MgZrAg(110) slab [P4/nmm, #129], slab thickness = 11.6 Å; optB88-vdW (remark: doubtful: it includes the strain energy of another functional's geometry); E_surf 1.46 J m-2